* Rh2O3(II)-type Fe2O3 (space group Pbcn): BEEF-vdW net moment 1.6 μB per atom [measured: Fe2O3 (γ): saturation moment per atom = 0.46 μB]
* high-temperature hexagonal BaAl₂O₄, under uniaxial strain of -1.2% in the [0001] direction: r2SCAN (remark: doubtful) hole mass (harmonic mean over directions) 2.880 m_e
* Cs2NaLaF6 (space group I4/m), on the lattice of Rb2NaLaF6: TASK calculated band gap 8.7 eV
* KAuS₂O₈ (space group P1̄): LDA (remark: doubtful) mean electron mass 4.92 electron masses
* Ca₃Sc₂O₆ (space group I4/mmm): mBEEF hole mass (harmonic mean over directions) 1.304 m_e
* CsLuCl₂Br₂ (space group R3m), pressurized to 1 GPa: r2SCAN volume 32 Å³ per atom
* Ni₄Ru₅Cu (space group P4/mmm): MACE-MPA-0 (machine-learned potential) bulk modulus 246 GPa
* Ru₂CoNiAl₄ (space group P4mm), in the Ru₂PtNiAl₄ lattice: PBEsol density of states within about 0.2 eV of the Fermi level 0.623 states/eV per atom, shear modulus (Hill average) 91.29 GPa, Young's modulus (Hill average) 228.7 GPa, elastic constant C11 234.1 GPa, elastic constant C12 115.4 GPa, elastic constant C13 100.6 GPa